First-principles data

We ran HSE06 hybrid DFT on the niobium-vacancy pair (Nb_Zr–V_O) in monoclinic zirconium dioxide [P2_1/c] (charge -2, spin 1/2, on the O site with 4 Zr at a mean 2.21 Å, about C1 symmetry, nucleus: Zr with 7 O at 2.05 to 2.28 Å, 3.47 Å from the atom with the most spin) (remark: hardly checked against measurements for such a metal; the isotropic part is numerically unsure by about 3 MHz; the isotropic part lacks core polarization) and found that its ⁹¹Zr isotropic hyperfine coupling constant is -8.67 MHz.